DFT results

| crystal | symmetry | case | theory | remark | Hf-177 isotropic HFCC [MHz] | axial hyperfine constant b of hafnium-177 with A∥ = a + 2b [MHz] |
|---|---|---|---|---|---|---|
| hafnium(IV) oxide | Pca2_1, No. 29 | O interstitial, charge -1, spin 1/2, about C1 symmetry, nucleus: Hf with 8 O at 2.05 to 2.32 Å, 4.31 Å from the atom with the most spin | DD-PBE0 on HSE06 geometries | this charge is never the stable one; the electron may be partly the host's own; the isotropic part lacks core polarization | 9.88 | 4.01 |